First-principles data

PBEsol run on W7Mo in C2/m, Ta substituting for W (Ta_W) (site 3 of 4), substitution level 1/21 finished: density of electronic states g(E) within roughly 0.4 eV on either side of the Fermi level = 0.478 states/eV per atom
SCAN run on Ga2AlN2As in P3m1 finished: density of electronic states g(E) within roughly 0.4 eV on either side of the Fermi level = 0.167 states/eV per atom
PBEsol run on Y3AsP2 in Immm finished: density of electronic states g(E) within roughly 0.4 eV on either side of the Fermi level = 0.133 states/eV per atom, direction-averaged Drude plasma frequency = 2.545 eV, direction-averaged ρλ = 53.94 10⁻¹⁶ Ω m², YAs–YP mixing energy (Fm-3m endmembers as reference) = 4.411 meV atom⁻¹
revPBE run on MoAs2 in C2/m finished: density of electronic states g(E) within roughly 0.4 eV on either side of the Fermi level = 0.391 states/eV per atom
PBE run on Rb6PAs in P-6m2 finished: density of electronic states g(E) within roughly 0.4 eV on either side of the Fermi level = 0.144 states/eV per atom
PBEsol run on Mg2Sc in P63/mmc, neutral Sc-site vacancy (V_Sc), periodic cell with 24 atoms finished: density of electronic states g(E) within roughly 0.4 eV on either side of the Fermi level = 1.058 states/eV per atom
r2SCAN run on In3B2AlSb6 in P2, Si substituting for Sb (next to 1 B), 1 in 12 (remark: doubtful) finished: density of electronic states g(E) within roughly 0.4 eV on either side of the Fermi level = 0.163 states/eV per atom
r2SCAN run on BaSrBiSb5 in P4/mmm (remark: doubtful) finished: density of electronic states g(E) within roughly 0.4 eV on either side of the Fermi level = 0.566 states/eV per atom
optB88-vdW run on W2Nb2SeS3Te4 in P3m1 (remark: doubtful: the average over energy may be far from the value at the Fermi level itself, and can even change the other way) finished: density of electronic states g(E) within roughly 0.4 eV on either side of the Fermi level = 0.454 states/eV per atom
r2SCAN run on HfTi3Si8 in C2 finished: density of electronic states g(E) within roughly 0.4 eV on either side of the Fermi level = 0.257 states/eV per atom
LDA run on HfTiN2 in P-6m2, neutral Hf-site vacancy (V_Hf), periodic cell with 36 atoms finished: density of electronic states g(E) within roughly 0.4 eV on either side of the Fermi level = 0.306 states/eV per atom
SCAN run on TaMoCN in P3m1, Sb substituting for Ta (Sb_Ta) (site 3 of 3), 11.1% Sb doping finished: density of electronic states g(E) within roughly 0.4 eV on either side of the Fermi level = 0.334 states/eV per atom